First-principles data

Y8Bi3Sb3 (space group C2)
functional: r2SCAN+rVV10
number of 5s electrons per antimony atom in filled states: 1.5
band center ε_5s − EF of occupied Sb states: -9.98 eV
number of 5p electrons per antimony atom in filled states: 3.8
band center ε_5p − EF of occupied Sb states: -3.20 eV

ordered Hf0.5Ti0.5Pd3 (space group P4/mmm)
functional: DFT-r2SCAN
number of 5d electrons per hafnium atom in filled states: 2.7
band center ε_5d − EF of occupied Hf states: -3.96 eV
number of 3d electrons per titanium atom in filled states: 2.6
band center ε_3d − EF of occupied Ti states: -3.06 eV
number of 4d electrons per palladium atom in filled states: 9.3
band center ε_4d − EF of occupied Pd states: -3.90 eV

Mg6AgGa5 (space group Cmmm)
functional: DFT-r2SCAN
number of 4d electrons per silver atom in filled states: 9.8
band center ε_4d − EF of occupied Ag states: -5.51 eV
number of 4s electrons per gallium atom in filled states: 1.5
band center ε_4s − EF of occupied Ga states: -6.04 eV
number of 4p electrons per gallium atom in filled states: 2.9
band center ε_4p − EF of occupied Ga states: -3.00 eV

Na2LaReN4 (space group Pmn21)
functional: DFT-r2SCAN
number of 5d electrons per lanthanum atom in filled states: 1.4
occupied La 5d band centre relative to the VBM: -2.30 eV
number of 4f electrons per lanthanum atom in filled states: 0.2
occupied La 4f band centre relative to the VBM: -1.41 eV
number of 5d electrons per rhenium atom in filled states: 4.2
occupied Re 5d band centre relative to the VBM: -4.00 eV

CuZn2Ga8 (space group P4/mmm)
functional: DFT-r2SCAN
number of 4p electrons per gallium atom in filled states: 2.1
band center ε_4p − EF of occupied Ga states: -4.37 eV

NiTi3Sn2(PO4)6 (space group R3)
functional: r2SCAN+U
number of 3d electrons per nickel atom in filled states: 8.2
occupied Ni 3d band centre relative to the VBM: -1.96 eV
number of 3d electrons per titanium atom in filled states: 1.9
occupied Ti 3d band centre relative to the VBM: -4.17 eV
number of 5s electrons per tin atom in filled states: 1.8
occupied Sn 5s band centre relative to the VBM: -2.85 eV

C12H28N6NiO6 (space group P-1)
functional: r2SCAN+rVV10
number of 2p electrons per nitrogen atom in filled states: 3.3
occupied N 2p band centre relative to the VBM: -6.58 eV
number of 1s electrons per hydrogen atom in filled states: 0.6
occupied H 1s band centre relative to the VBM: -6.63 eV
number of 3d electrons per nickel atom in filled states: 8.4
occupied Ni 3d band centre relative to the VBM: -2.35 eV

MgAu5Zn (space group P4/mmm)
functional: DFT-r2SCAN
number of 5d electrons per gold atom in filled states: 9.8
band center ε_5d − EF of occupied Au states: -4.71 eV
number of 3d electrons per zinc atom in filled states: 10
band center ε_3d − EF of occupied Zn states: -7.77 eV

BaCuNpSe3 (space group P2_1/m)
functional: r2SCAN+rVV10
number of 5p electrons per barium atom in filled states: 6.0
occupied Ba 5p band centre relative to the VBM: -13.85 eV
number of 3d electrons per copper atom in filled states: 9.8
occupied Cu 3d band centre relative to the VBM: -2.63 eV
number of 6d electrons per neptunium atom in filled states: 2.1
number of 5f electrons per neptunium atom in filled states: 4.2

Sc10Ge6C (space group P-31m)
functional: DFT-r2SCAN
number of 2p electrons per carbon atom in filled states: 3.5
band center ε_2p − EF of occupied C states: -2.51 eV

SnN2 (space group Pa-3)
functional: DFT-r2SCAN
number of 5s electrons per tin atom in filled states: 0.9
occupied Sn 5s band centre relative to the VBM: -8.47 eV
number of 5p electrons per tin atom in filled states: 1.1
occupied Sn 5p band centre relative to the VBM: -5.31 eV
number of 2p electrons per nitrogen atom in filled states: 3.8
occupied N 2p band centre relative to the VBM: -4.87 eV

Nb6FeAl2 (space group P-62m)
functional: DFT-r2SCAN
number of 4d electrons per niobium atom in filled states: 4.2
band center ε_4d − EF of occupied Nb states: -1.93 eV
number of 3d electrons per iron atom in filled states: 6.8
band center ε_3d − EF of occupied Fe states: -2.24 eV
number of 3p electrons per aluminum atom in filled states: 2.2
band center ε_3p − EF of occupied Al states: -2.39 eV

Pb2In3PaTe6 (space group C2/m)
functional: r2SCAN+rVV10
number of 6d electrons per protactinium atom in filled states: 2.9
number of 5f electrons per protactinium atom in filled states: 1.7
occupied Pa 5f band centre relative to the VBM: -1.35 eV
number of 5s electrons per tellurium atom in filled states: 1.7
occupied Te 5s band centre relative to the VBM: -11.17 eV
number of 5p electrons per tellurium atom in filled states: 4.3

TlHP2O7 (space group P2_1/c)
functional: DFT-r2SCAN
number of 3p electrons per phosphorus atom in filled states: 1.1
occupied P 3p band centre relative to the VBM: -5.26 eV
number of 2p electrons per oxygen atom in filled states: 5.0
occupied O 2p band centre relative to the VBM: -2.74 eV

Ti2Pd4In3 (space group C2/m)
functional: DFT-r2SCAN
number of 5p electrons per indium atom in filled states: 2.3
band center ε_5p − EF of occupied In states: -3.34 eV

rhombohedral LaOF
functional: DFT-r2SCAN
number of 5d electrons per lanthanum atom in filled states: 1.1
occupied La 5d band centre relative to the VBM: -2.25 eV
number of 4f electrons per lanthanum atom in filled states: 0.2
occupied La 4f band centre relative to the VBM: -1.32 eV
number of 2p electrons per oxygen atom in filled states: 4.7
occupied O 2p band centre relative to the VBM: -1.06 eV

LaTaO4 (space group P2/c)
functional: DFT-r2SCAN
number of 2p electrons per oxygen atom in filled states: 4.8
occupied O 2p band centre relative to the VBM: -2.00 eV

HfTi2C3 (space group P-3m1)
functional: DFT-r2SCAN
number of 5d electrons per hafnium atom in filled states: 2.9
number of 3d electrons per titanium atom in filled states: 2.7
number of 2p electrons per carbon atom in filled states: 3.3
band center ε_2p − EF of occupied C states: -2.96 eV

C15H13MnN2O4 (space group P-1)
functional: r2SCAN+rVV10
number of 2p electrons per nitrogen atom in filled states: 3.4
occupied N 2p band centre relative to the VBM: -5.14 eV
number of 1s electrons per hydrogen atom in filled states: 0.7
occupied H 1s band centre relative to the VBM: -6.09 eV
number of 3d electrons per manganese atom in filled states: 5.9
occupied Mn 3d band centre relative to the VBM: -1.36 eV

La2Zn4Ga3Ge (space group P-4m2)
functional: DFT-r2SCAN
number of 4s electrons per gallium atom in filled states: 1.4
band center ε_4s − EF of occupied Ga states: -6.49 eV
number of 4p electrons per gallium atom in filled states: 2.8
band center ε_4p − EF of occupied Ga states: -2.62 eV
number of 4s electrons per germanium atom in filled states: 1.5
band center ε_4s − EF of occupied Ge states: -8.58 eV

Ra2GdTaO6 (space group Fm-3m)
functional: DFT-r2SCAN
number of 5d electrons per gadolinium atom in filled states: 1.3
occupied Gd 5d band centre relative to the VBM: -2.43 eV
number of 4f electrons per gadolinium atom in filled states: 7.1
occupied Gd 4f band centre relative to the VBM: -1.95 eV
number of 5d electrons per tantalum atom in filled states: 2.4
occupied Ta 5d band centre relative to the VBM: -3.15 eV

Ba12RhAu6 (space group R-3)
functional: DFT-r2SCAN
number of 5p electrons per barium atom in filled states: 6.0
band center ε_5p − EF of occupied Ba states: -14.53 eV
number of 4d electrons per rhodium atom in filled states: 9.1
band center ε_4d − EF of occupied Rh states: -2.15 eV
number of 5d electrons per gold atom in filled states: 9.8
band center ε_5d − EF of occupied Au states: -4.82 eV

melilite-type SrGdAl3O7 (space group Cmm2)
functional: DFT-r2SCAN
number of 2p electrons per oxygen atom in filled states: 5.2
occupied O 2p band centre relative to the VBM: -1.81 eV

Y3GaAl2 (space group P-3m1)
functional: DFT-r2SCAN
number of 4d electrons per yttrium atom in filled states: 2.2
band center ε_4d − EF of occupied Y states: -2.20 eV
number of 4s electrons per gallium atom in filled states: 1.2
band center ε_4s − EF of occupied Ga states: -6.58 eV
number of 4p electrons per gallium atom in filled states: 2.2
band center ε_4p − EF of occupied Ga states: -2.24 eV